Calculated properties

crystal & symmetry & case & functional & remark & result \\
\hline
SnSi3Ge4 & Cm & +1.6% biaxial strain in the (001) plane & LDA & - & strain energy per atom 6.202 meV per atom; average in-plane normal stress (+ tensile, − compressive) 2.736 GPa \\
SnZnN2 & P-6m2, No. 187 & uniaxial [1-100] strain of +1% & PET-MAD-S 1.6 (machine-learned potential) & - & strain energy per atom 0.477 meV per atom; axial stress under uniaxial loading (tensile positive) 1.323 GPa \\
Mg4Se3Te & Cm, No. 8 & biaxial ε_∥ = -3%, (001) plane & PET-MAD-S 1.6 (machine-learned potential) & - & strain energy per atom 10.27 meV per atom; average in-plane normal stress (+ tensile, − compressive) -2.019 GPa \\
SnGeO4 & Cmmm, No. 65 & +1.5% [100] uniaxial strain, lateral dimensions fixed & AM05 & - & strain energy per atom 2.962 meV per atom; axial stress under uniaxial loading (tensile positive) 5.584 GPa \\
MoWCd2O8 & P2, No. 3 & uniaxial [001] strain of -1.2% & MACE-MPA-0 (machine-learned potential) & - & strain energy per atom 0.801 meV per atom; axial stress under uniaxial loading (tensile positive) -1.569 GPa \\
BiInSb4Se6Te3 & - & two-dimensional (2D) nanosheet, under an in-plane biaxial strain of +2.4% & PET-MAD-S 1.6 (machine-learned potential) & - & strain energy per atom 6.028 meV per atom; average in-plane stress σ_2D (+ tensile, − compressive) 1.090 N/m \\
MoWS2Se2 & P-6m2, No. 187 & biaxial ε_∥ = -3%, (0001) plane & PET-OMat-S+D3(BJ) (machine-learned potential) & - & strain energy per atom 27.24 meV per atom; average in-plane normal stress (+ tensile, − compressive) -8.233 GPa \\
SiGe & Pmma, No. 51 & biaxial ε_∥ = +1%, (010) plane & LDA & - & strain energy per atom 2.582 meV per atom; average in-plane normal stress (+ tensile, − compressive) 1.946 GPa \\
CsCl-type LiAu & Pm-3m & +3% biaxial strain in the (111) plane & r²SCAN & doubtful & strain energy per atom 7.045 meV per atom \\
sphalerite-type CdTe & - & uniaxial [001] strain of +3.6% & Stillinger-Weber (force field) & - & strain energy per atom 4.457 meV per atom; axial stress under uniaxial loading (tensile positive) 1.171 GPa \\
InSc6N7 & R-3m, No. 166 & biaxial ε_∥ = +3%, (0001) plane & PBEsol & doubtful & strain energy per atom 28.27 meV per atom \\
Ti2CaBaO6 & Pmm2, No. 25 & +4.5% [010] uniaxial strain, lateral dimensions fixed & MACE-MPA-0 (machine-learned potential) & doubtful: it relaxed to a cell whose proportions differ from the given one's by over 8% & strain energy per atom 17.19 meV per atom; axial stress under uniaxial loading (tensile positive) 8.703 GPa \\
Ga3Pd2La & P6/mmm, No. 191 & biaxial ε_∥ = +2.4%, (10-10) plane & CHGNet 0.3.0 (machine-learned potential) & - & strain energy per atom 2.933 meV per atom; average in-plane normal stress (+ tensile, − compressive) 1.281 GPa \\
Cu8HfSrGe2 & Cmmm, No. 65 & under biaxial strain of -2.4% in the (010) plane, other dimensions fixed & PET-OMAD-S (machine-learned potential) & - & strain energy per atom 15.56 meV per atom; average in-plane normal stress (+ tensile, − compressive) -7.709 GPa \\
ferroelectric TaLiO3 & R3c, No. 161 & biaxial ε_∥ = -2.4%, (11-20) plane & PBEsol & - & strain energy per atom 12.59 meV per atom; average in-plane normal stress (+ tensile, − compressive) -7.838 GPa \\
Zn2Mg5O7 & R-3m, No. 166 & uniaxial [11-20] strain of +1.5% & SevenNet-l3i5 (machine-learned potential) & - & strain energy per atom 1.484 meV per atom; axial stress under uniaxial loading (tensile positive) 3.209 GPa \\
Ba2Sn & Pnma & +1.5% uniaxial strain along [001] & PBE & - & strain energy per atom 0.920 meV per atom; axial stress under uniaxial loading (tensile positive) 0.459 GPa \\
TaAlN2O & C2/m, No. 12 & under biaxial strain of +2.4% in the (001) plane, other dimensions fixed & SevenNet-l3i5 (machine-learned potential) & - & strain energy per atom 18.08 meV per atom; average in-plane normal stress (+ tensile, − compressive) 9.571 GPa \\
Al2PAs & R-3m & -1% biaxial strain in the (0001) plane & MACE-MPA-0 (machine-learned potential) & - & strain energy per atom 1.599 meV per atom; average in-plane normal stress (+ tensile, − compressive) -1.498 GPa \\
NbZr2N3 & P-3m1, No. 164 & biaxial ε_∥ = -2%, (0001) plane & PBEsol & doubtful & strain energy per atom 13.15 meV per atom \\
Ge2SbAsTe5 & P3m1, No. 156 & uniaxial [1-100] strain of -2.4% & rev-vdW-DF2 & - & strain energy per atom 3.510 meV per atom; axial stress under uniaxial loading (tensile positive) -1.631 GPa \\
SnGe3Si8 & P3m1, No. 156 & +2% [0001] uniaxial strain, lateral dimensions fixed & SevenNet-l3i5 (machine-learned potential) & - & strain energy per atom 3.636 meV per atom; axial stress under uniaxial loading (tensile positive) 2.558 GPa \\
Sc5InN6 & Cmmm & +3% shear strain between [100] and [001] & PBE & - & strain energy per atom 5.065 meV per atom; stress in shear 4.584 GPa \\
Ta2O5 & Cm, No. 8 & uniaxial [001] strain of +4.5% & MACE-MPA-0+D3(BJ) (machine-learned potential) & - & strain energy per atom 22.28 meV per atom; axial stress under uniaxial loading (tensile positive) 11.99 GPa \\